| Crystal | Space group | System | Functional | Remark | Energy of formation [eV per atom] | observed |
|---|---|---|---|---|---|---|
| ScGa2AlO6 | P-6m2 | - | r2SCAN+rVV10 | - | -2.68 | - |
| VWO5 | Pmn21 | - | DFT (PBE) | doubtful: it includes the strain energy of another functional's geometry | -2.23 | - |
| WCr3Al2C2 | P3m1 | - | r2SCAN+rVV10 | doubtful: it includes the strain energy of another functional's geometry | -0.06 | - |
| YNbO4 | Cmmm | - | DFT (PBEsol) | - | -3.13 | - |
| Ta2Nb2WP5 | R-3m | - | PET-OMat-S (machine-learned potential) | - | -0.33 | - |
| TaIrCo2 | P4/mmm | - | MS2 | - | -0.41 | - |
| AlB2-type ScB2 | - | - | LAK | - | -0.85 | formation enthalpy -307 kJ/mol (AlB2 type, solution calorimetry) |
| CaLaFeTiO6 | F-43m | - | r2SCAN meta-GGA | - | -3.08 | - |
| WP | Fm-3m | - | DFT (PBEsol) | - | 0.34 | - |
| GaAlP2 | P-4m2 | - | r2SCAN meta-GGA | doubtful: it includes the strain energy of another functional's geometry | -0.63 | - |
| NbGaP | P-62m | - | DFT-LDA | doubtful: it includes the strain energy of another functional's geometry | -0.38 | - |
| HfSiC2 | P63mc | - | DFT (PBEsol) | doubtful: it includes the strain energy of another functional's geometry | -0.02 | - |
| Ru4Ir | P-3m1 | - | PET-OMat-S (machine-learned potential) | - | -0.01 | - |
| NaLiAl2O4 | C2/m | - | r2SCAN meta-GGA | doubtful: it includes the strain energy of another functional's geometry | -2.91 | - |
| ordered Ba0.5Ca0.5TiO3 | Pm | - | SevenNet-l3i5 (machine-learned potential) | doubtful | -3.08 | - |
| Al2NAs | Pm | - | PET-OMat-S (machine-learned potential) | - | -0.60 | - |
| CoNiGe | P3m1 | - | BLYP | doubtful: it includes the strain energy of another functional's geometry | 0.06 | - |
| ordered Ge0.5Si0.5O2 | I-4 | - | DFT (PBE) | - | -2.20 | - |
| Ti2NbN3 | P-3m1 | - | BLYP | - | -1.43 | - |
| Mn3Sn | P63/mmc | spins ferromagnetic | DFT (PBEsol) | - | 0.12 | - |
| TaBi2SbO10 | P4mm | - | MACE-MPA-0 (machine-learned potential) | doubtful: it relaxed to a cell whose proportions differ from the given one's by over 8% | -1.32 | - |
| ordered HfGe0.5Si0.5Te4 | Pmmm | - | DFT (PBEsol) | - | -0.19 | - |
| Pb2BiAsS6 | C2/m | - | r2SCAN+rVV10 | doubtful: it includes the strain energy of another functional's geometry | -0.26 | - |
| ordered Hf0.375Ti0.625N | P2/m | - | r2SCAN+rVV10 | doubtful: it includes the strain energy of another functional's geometry | -2.05 | - |